Calculated properties

Task: estimate the r²SCAN on HSE06 geometries result for interstitial hydrogen (H_i) in monoclinic zirconium oxide (charge 0, spin 1/2, about C1 symmetry, nucleus: Zr with 7 O at 2.05 to 2.29 Å, 3.32 Å from the atom with the most spin) (remark: this charge is never the stable one).
Answer: net spin on the atom (in its Voronoi cell) 0.053 electrons

Task: estimate the hybrid DFT (HSE06) result for a defect pair of a phosphorus dopant on a carbon site and interstitial hydrogen (P_C–H_i) in 4H-silicon carbide (4H polytype, charge +1, spin 1/2, on the hexagonal site of C, about Cs symmetry, nucleus: P with 1 H at 1.72 Å and 4 Si at 2.15 to 2.18 Å, part of the defect, 1.72 Å from the atom with the most spin) (remark: this charge is never the stable one).
Answer: net spin on the atom (in its Voronoi cell) 0.104 electrons, net s spin on the atom (in its PAW sphere) 0.006 electrons, net p spin on the atom (in its PAW sphere) 0.015 electrons and net d spin on the atom (in its PAW sphere) 0.045 electrons

Task: estimate the hybrid DFT (HSE06) result for a defect pair of platinum at a substitutional site and interstitial carbon (Pt_Si–C_i) in Si (silicon) (charge -1, spin 1/2, about Cs symmetry, nucleus: Si with 1 C at 1.87 Å, 3 Si at 2.30 to 2.51 Å and 1 Pt at 2.40 Å, 1.87 Å from the atom with the most spin, mean of 2 alike).
Answer: net spin on the atom (in its Voronoi cell) 0.009 electrons, net s spin on the atom (in its PAW sphere) -0.003 electrons, net p spin on the atom (in its PAW sphere) -0.011 electrons and net d spin on the atom (in its PAW sphere) 0.011 electrons

Task: estimate the DD-PBE0 on HSE06 geometries result for a defect pair of an aluminum dopant on a tin site and an oxygen vacancy (AlSn–VO) in rutile stannic oxide (charge +2, spin 1/2, about Cs symmetry, nucleus: Sn with 6 O at 2.04 to 2.13 Å, 4.61 Å from the atom with the most spin, mean of 2 alike).
Answer: net spin on the atom (in its Voronoi cell) 0.000 electrons